Task: estimate the TASK on r2SCAN geometries result for Br-substituted ZnTe (F-43m, 1.56% Br occupancy on the Te site, 2.8×10²⁰ cm⁻³) (neutral dopants in a periodic supercell, lattice constants fixed at the undoped r2SCAN+rVV10 values, without SOC) (remark: not checked against measurements).
Answer: number of free electrons per dopant 1

Task: estimate the r²SCAN result for anatase TiO2 (I41/amd) containing 9.1×10²⁰ cm⁻³ substitutional W on Ti sites (3.12% site fraction) (periodic neutral impurities, r2SCAN lattice of the undoped host, spin-orbit coupling neglected) (remark: not checked against measurements).
Answer: number of free electrons per dopant 2